At the DFT-r2SCAN level, SnPd₃La₂Ge₄ (P-4m2) shows a colour parameter L* of 78, a CIELAB a* of 2, a b* of 3 and a C* (CIELAB color) of 3.

According to DFT-r2SCAN, CoSb2-type rhodium diphosphide has an average Rh Bader charge of 0.01 e and an average P Bader charge of 0.00 e.

According to DFT-r2SCAN, TaTi₂BiO₈ (C2/m) has a calculated smallest same-k valence-to-conduction gap with SOC of 2.56 eV.

According to r2SCAN+rVV10, La₂NTe (Cccm) has a Vzz(La) of 15.3 ×10²¹ V/m², a (Vxx − Vyy)/Vzz at the La site of 0.41, an unsigned quadrupole coupling constant (QCC) of La of 76.2 MHz, a max. NQR freq. (La) of 16.0 MHz, a Vzz(N) of -1.06 ×10²¹ V/m² and a (Vxx − Vyy)/Vzz at the N site of 0.54.

According to DFT-r2SCAN, La2ScInO6 (P21/c) has an unsigned quadrupole coupling constant (QCC) of Sc of 3.87 MHz, a max. NQR freq. (Sc) of 0.761 MHz, a Vzz(In) of 1.87 ×10²¹ V/m², a (Vxx − Vyy)/Vzz at the In site of 0.72, an unsigned quadrupole coupling constant (QCC) of In of 34.9 MHz and a max. NQR freq. (In) of 5.56 MHz.

According to DFT-r2SCAN, Ag₂Ba₃Ge₄ (C2/m) has an average Ba Bader charge of 1.28 e, an average Ag Bader charge of -0.50 e and an average Ge Bader charge of -0.71 e.

At the DFT-HSE06 level, V₃MgY₄O₁₂ (P-1) shows a magnitude of the largest V magnetic moment within atomic spheres of 1.50 Bohr magnetons.

At the DFT-r2SCAN level, Zn₂AuMg₃ (Cmmm) shows a modulus of rigidity (G) of 25.9 GPa, a tensile modulus of 68.8 GPa, a lateral contraction ratio ν of 0.33, a mass density of 6.38 g cm⁻³, an inverse volume compressibility of 67.2 GPa and a Ranganathan–Ostoja-Starzewski anisotropy index of 8.1.

At the DFT-r2SCAN level, ZrTi2Ni2Pd2As4 (Pm) shows a 4d-projected electron count per Pd site in the occupied bands of 9.2, an occupied Pd 4d band center relative to the Fermi level of -3.81 eV, a 4s-projected electron count per As site in the occupied bands of 1.6, an occupied As 4s band center relative to the Fermi level of -12.19 eV, a 4p-projected electron count per As site in the occupied bands of 3.8 and an occupied As 4p band center relative to the Fermi level of -4.31 eV.

At the DFT-r2SCAN level, Al₂Pd₂La (I4/mmm) shows a spectral reflectance R(λ) at 450 nm of 42 %, a spectral reflectance R(λ) at 550 nm of 61 %, a spectral reflectance R(λ) at 633 nm of 69 % and a spectral reflectance R(λ) at 650 nm of 70 %.

At the r2SCAN+U level, RuCoBaO₆ (P312) shows a magnetization M of 0.00 Bohr magnetons per atom.

At the r2SCAN+rVV10 level, C₂₄H₁₆N₂ (Cm) shows an elastic constant C11 of 27.1 GPa, an elastic constant C12 of 12.1 GPa, an elastic constant C13 of 10.1 GPa, an elastic constant C22 of 26.0 GPa, an elastic constant C23 of 8.1 GPa and an elastic constant C33 of 15.7 GPa.

At the DFT-HSE06 level, IrPa₂S₆ (P2₁/c) shows a calculated Eg of 1.13 eV.

At the DFT-r2SCAN level, Ir₄ScLa₂Si₃ (P-4m2) shows an average La Bader charge of 1.58 e, an average Sc Bader charge of 1.51 e, an average Ir Bader charge of -1.60 e and an average Si Bader charge of 0.57 e.

According to r2SCAN+rVV10, BiY₂Sb (I4₁/amd) has a closest Y–Sb contact distance of 3.09 angstrom and a closest Y–Bi contact distance of 3.12 angstrom.

At the r2SCAN+rVV10 level, PdTlRbBr₄ (Pmmm) shows a palladium 4d band centre (filled states only, valence band top at zero) of -1.60 eV, a 4p-projected electron count per Br site in the occupied bands of 5.4 and a bromine 4p band centre (filled states only, valence band top at zero) of -2.03 eV.

According to DFT-r2SCAN, Na2LiPt2O6 (C2/m) has a Vzz(Na) of -0.72 ×10²¹ V/m², a (Vxx − Vyy)/Vzz at the Na site of 0.52, an unsigned quadrupole coupling constant (QCC) of Na of 1.82 MHz, a max. NQR freq. (Na) of 0.949 MHz, a Vzz(Li) of 0.04 ×10²¹ V/m² and a (Vxx − Vyy)/Vzz at the Li site of 0.39.

At the DFT-r2SCAN level, tricalcium dinitride (Ca₃N₂) (P-3m1) shows an ab-plane hole mass of 2.0 m0 and an effective hole mass along the crystallographic c axis of 4.0 m0.

According to DFT-r2SCAN, Hf2Cr3Si (R-3m) has a (ρλ)_max (worst transport axis) of 19.8 ×10⁻¹⁶ Ω m².

At the r2SCAN+rVV10 shifted to the HSE06 gap level, Ga₂HgSe₂S₂ (C2) shows a calculated offset of the absorption onset above the band gap of 0.11 eV, a direct-transition absorption onset at α = 10 × 10⁴ cm⁻¹ of 3.24 eV, a direct contribution to the absorption coefficient at 589 nm of 0.00 per μm and a maximum theoretical PV efficiency for a 0.5-micrometer-thick absorber (direct absorption only) of 16.2 %.

According to DFT-r2SCAN, lithium metatantalate (LiTaO₃) (P-1) has a Pugh's ratio B/G of 2.12, a longitudinal speed of sound of 4.47 km s⁻¹, a shear-wave speed cs of 2.40 km s⁻¹, an average acoustic velocity of 2.68 km s⁻¹, a Debye temperature θD of 347 K and a minimum lattice thermal conductivity κ_min of 0.97 W/(m K). As measured, LiTaO3 (R3c) has a longitudinal speed of sound of 6.19 km/s and a transverse speed of sound of 3.6 km/s. As measured, LiTaO3 (trigonal, R3c) has a Debye temperature of 527.6 K (298 K, from elastic constants, Hill average of measured adiabatic single-crystal elastic constants).

According to r2SCAN+U, PuLi₂Rb₂O₄ (C2/m) has a Bader volume averaged over Rb sites of 23.8 Å3, a Bader volume averaged over Li sites of 2.9 Å3, a Bader volume averaged over Pu sites of 16.3 Å3 and a Bader volume averaged over O sites of 16.7 Å3.

According to r2SCAN + SOC, GaRhNiFe (F-43m) has a local orbital moment on Fe for spin quantisation along the a axis of 0.046 Bohr magnetons, a local orbital moment on Ni for spin quantisation along the a axis of 0.037 Bohr magnetons and a local orbital moment on Rh for spin quantisation along the a axis of 0.025 Bohr magnetons.

According to DFT-r2SCAN, BiLaO₃ (R3c) has a 5d-projected electron count per La site in the occupied bands of 1.2, a lanthanum 5d band centre (filled states only, valence band top at zero) of -2.42 eV, a 4f-projected electron count per La site in the occupied bands of 0.2, a lanthanum 4f band centre (filled states only, valence band top at zero) of -1.53 eV, a 6s-projected electron count per Bi site in the occupied bands of 1.7 and a bismuth 6s band centre (filled states only, valence band top at zero) of -7.94 eV.